Calculated properties

Q: What does r2SCAN+SOC give for Pb3CaGe2O8 (C2) (-0.5% uniaxial strain along [010])?
A: The electron effective mass m* is 1.27 m_0.

Task: estimate the r2SCAN meta-GGA result for HgAg2SiSTe3 (Cm).
Answer: electron effective mass m* 0.14 m_0